DFT results

Q: What does r²SCAN give for an In atom (with a share of the trapped electrons; neighbours O at 2.17, 2.23, 2.35 and 2.37 Å; nearest metal Ga at 2.71 Å; 1.99 Å from the defect) at an O vacancy (charge 0; the missing O was bonded to 1 In and 2 Ga; nearest metals Ga at 1.7 Å, In at 2.0 Å, Ga at 2.1 Å, Ga at 3.0 Å and Zn at 3.3 Å) in amorphous InGaZnO4 (cooled at 270 K/ps) (remark: such values missed their lab check, which had only other elements; a learned potential made the glass)?
A: The ¹¹⁵In NQCC (C_Q) is 250 MHz and the asymmetry parameter of the nuclear quadrupole interaction is 0.29.